Simulation summary

| compound | space group | case | functional | result |
|---|---|---|---|---|
| zinc-blende BeSe | F-43m | at 10 GPa | PET-OMAD-S (machine-learned potential) | V/N 15 Å3/atom |
| Ga3Al3P2Sb4 | P3m1, trigonal | -1.5% axial strain in the [11-20] direction | DFT-LDA | V/N 25 Å3/atom |
| Zn2Si | R-3m, rhombohedral | - | HSE06 hybrid DFT | average DOS within approximately ±0.2 eV of the Fermi level 0.260 states/eV per atom |
| Sc4GaN5 | I4/m | - | HSE06 hybrid DFT | theoretical band gap 1.6 eV |
| CrAu4 | C2/m | +3% biaxial strain in the (001) plane | DFT (PBEsol) | V/N 17 Å3/atom |
| KAuSeS | Pmc21, orthorhombic | - | DFT (PBEsol) | mean electronic dielectric constant ε_∞ 7.438; n_avg (long-wavelength limit, mean over directions) 2.727 |
| half-Heusler NbRhSn | - | - | r2SCAN meta-GGA | theoretical band gap 0.9 eV |
| TiNbSiC | P63mc, hexagonal | - | HSE06 hybrid DFT | theoretical band gap 0.0 eV |
| Al4NP2As | R3m | - | r2SCAN meta-GGA | volumetric mass density 2.924 g/cm3; ⟨d_NN⟩ 2.202 Å; lattice constant a 3.724 Å; avg. 1NN shell distance (Al site) 2.272 Å |
| LiAlO2 (lithium aluminate) | I-42d, tetragonal | - | MS2 | theoretical band gap 5.5 eV |
| Pt5Sn | P-1, triclinic | - | HSEsol | theoretical band gap 0.0 eV |
| Na3HgF6 | R3, rhombohedral | pressure: 8 GPa | PET-MAD-S 1.6 (machine-learned potential) | V/N 12 Å3/atom |